Crystal & Symmetry & Theory & Result \\
\hline
Ag2 Nb1 O3 & #51 & DFT-r2SCAN & density 6.79 g/cm³; energy above competing phases 54 meV/atom; cohesive energy 5.14 eV/atom; states at Fermi level 0.05 per eV per atom \\
Rb3LuNb2O8 & P-3m1 & G0W0@r²SCAN & computed excess of the least direct gap over the band gap by G0W0, before the exciton 0.10 eV \\